DFT results

KAgNi2F6 (space group P4/mmm) | r²SCAN+U | CBM effective mass: 0.65 mₑ
PbPdCe (space group #189) | r2SCAN | Pb 6s orbital occupancy per atom: 1.5 | DOS-weighted average of E − EF over occupied Pb 6s states: -9.00 eV | Pb 6p orbital occupancy per atom: 2.7 | DOS-weighted average of E − EF over occupied Pb 6p states: -2.49 eV
CuPdRhTi (space group #47) | r2SCAN | ε″ (interband, 3 eV): 21 | ε″ (interband, 5 eV): 6.8
Ga3ZnSr2Ge4 (space group #115) | r2SCAN | Fermi-level density of states: 0.21 per eV per atom
C6H10AuCl (space group #76) | r²SCAN+rVV10 | effective mass of electrons in the (001) plane: 4.4 mₑ | me* along c: 8.5 mₑ
Pu2ThRb3Se6 (space group #12) | r²SCAN+rVV10 | Fermi-level DOS projected onto Th 6d orbitals (per eV per Th atom): 0.37 | Fermi-level DOS projected onto Th 5f orbitals (per eV per Th atom): 0.12 | Fermi-level DOS projected onto Pu 6d orbitals (per eV per Pu atom): 0.17 | Fermi-level DOS projected onto Pu 5f orbitals (per eV per Pu atom): 3.84 | Fermi-level DOS projected onto Se 4p orbitals (per eV per Se atom): 0.034
Na2MgHfS4 (space group P2/m) | HSE06 | calculated minimum direct band gap: 2.24 eV | calculated band gap with SOC: 2.21 eV | calculated minimum direct band gap with spin-orbit coupling: 2.21 eV
CuRbCl3 (space group #194) | HSE06 | highest Cu on-site moment magnitude within atom-centered spheres: 0.69 μ_B
AlS (space group #58) | r2SCAN | aluminum electric field gradient (Vzz): -3.47 ×10²¹ V/m² | electric field gradient asymmetry η at the aluminum nucleus: 0.11 | absolute value of the nuclear quadrupole coupling constant of aluminum: 12.3 MHz | highest ν_NQR(Al): 3.68 MHz | sulfur electric field gradient (Vzz): -8.32 ×10²¹ V/m² | electric field gradient asymmetry η at the sulfur nucleus: 0.20
MoFr2F6 (space group #139) | r²SCAN+U shifted to the HSE06 gap | ordinary-ray index of refraction at a wavelength of 589 nm: 1.59 | refractive index nc at 589 nm: 1.56
KScSn2Br8 (space group P2/m) | HSE06 | calculated VBM–CBM gap: 2.96 eV
Pd2BaO4 (space group #88) | r2SCAN | Pugh's ratio B/G: 3.87 | longitudinal wave velocity: 4.42 km s⁻¹ | sound velocity vT (shear mode): 1.94 km s⁻¹ | vm: 2.19 km s⁻¹ | Debye temperature TD: 267 K | lower limit of lattice thermal conductivity: 0.77 W m-1 K-1
Sn3Ir4Sr2Sb (space group #115) | r2SCAN | CIELAB lightness L*: 78 | redness (a*): 2 | yellowness (b*): 10 | C*ab: 11
Ba2RhTeO6 (space group R-3m) | HSE06 | calculated minimum direct band gap: 1.77 eV | calculated band gap with SOC: 1.47 eV | calculated minimum direct band gap with spin-orbit coupling: 1.71 eV
C16H26Cl4N2O8Pt (space group #2) | r²SCAN+rVV10 | bandgap pressure coefficient αP: -15.4 meV/GPa | calculated change in band gap per unit volumetric strain: 0.26 eV | calculated aV (lowest direct gap): 0.26 eV | B: 17.1 GPa
ScNb3P6O24 (space group #146) | r2SCAN | 11 component of the elastic stiffness tensor in Voigt notation: 149 GPa | 12 component of the elastic stiffness tensor in Voigt notation: 42.3 GPa | 13 component of the elastic stiffness tensor in Voigt notation: 50.0 GPa | 33 component of the elastic stiffness tensor in Voigt notation: 64.9 GPa | 44 component of the elastic stiffness tensor in Voigt notation: 51.6 GPa | 14 component of the elastic stiffness tensor in Voigt notation: -12.0 GPa
PaFeGe2O8 (space group #119) | r²SCAN+U | calculated VBM–CBM gap: 2.48 eV
AgPtPd2Mg4 (space group #166) | r2SCAN | plasma frequency ωp: 7.00 eV | Fermi-surface rms average of vF: 9.76 ×10⁵ m/s | ρ0λ product: 10.1 ×10⁻¹⁶ Ω m² | lowest free-carrier plasma energy: 6.85 eV | Drude plasma energy (maximum over directions): 7.07 eV | ρλ along the most favorable axis: 9.90 ×10⁻¹⁶ Ω m²
C17H19NO2 (space group P21) | r²SCAN+rVV10 | volume: 8.3 Å^3/atom
TcCeSrN4 (space group #11) | r2SCAN | electron effective mass along a direction 2° from [001]: 1.2 mₑ | conduction-band effective mass along b: 2.1 mₑ | CB effective mass me* at 2° from the a* direction: 5.2 mₑ
ZnFeO4B (space group #26) | r²SCAN+U | CBM effective mass: 41.00 mₑ
In9Y2La (space group #123) | r2SCAN | plasma frequency ωp: 5.45 eV | Fermi-surface rms average of vF: 7.80 ×10⁵ m/s | ρ0λ product: 14.1 ×10⁻¹⁶ Ω m² | lowest free-carrier plasma energy: 5.40 eV | Drude plasma energy (maximum over directions): 5.54 eV | ρλ along the most favorable axis: 14.1 ×10⁻¹⁶ Ω m²
Ba2H2Se (space group #164) | HSE06 | calculated minimum direct band gap: 3.29 eV | calculated band gap with SOC: 2.88 eV
La2PI2 (space group P-3m1) | r²SCAN+rVV10 | E_f: -1.83 eV atom⁻¹
Mn13Cr3O32 (space group C2/m) | r²SCAN+U | volume: 11.0 Å^3/atom
MgZr3NiIr2Al2 (space group Amm2) | r2SCAN | ⟨ε2^inter⟩ (800–2500 nm): 38
Mn3RbO6 (space group #12) | r²SCAN+U | net magnetic moment μ: 0.00 μB per atom
Pt9Y2Sb (space group #123), 121Sb Mössbauer spectroscopy | r2SCAN | Sb isomer shift relative to InSb: 0.58 mm/s | electric quadrupole interaction parameter eQV_zz for antimony: -0.21 mm/s | antimony electric field gradient (Vzz): 0.48 ×10²¹ V/m² | electric field gradient asymmetry η at the antimony nucleus: 0.00
Ba2Au4InGe3 (space group P-4m2) | r2SCAN | Fermi-level DOS projected onto Ba 5d orbitals (per eV per Ba atom): 0.46 | Fermi-level DOS projected onto Au 5d orbitals (per eV per Au atom): 0.12 | Fermi-level DOS projected onto In 5s orbitals (per eV per In atom): 0.091 | Fermi-level DOS projected onto In 5p orbitals (per eV per In atom): 0.50 | Fermi-level DOS projected onto Ge 4s orbitals (per eV per Ge atom): 0.045 | Fermi-level DOS projected onto Ge 4p orbitals (per eV per Ge atom): 0.55
CuNi5B2 (space group #71) | r2SCAN | dNN(Ni–B): 2.01 Å | dNN(Ni–Cu): 2.51 Å
SnNi2Ti2 (space group #65) | r2SCAN | volume: 15.3 Å^3/atom
Sc2Ir3Al (space group P63/mmc) | r2SCAN | calculated VBM–CBM gap: 0.00 eV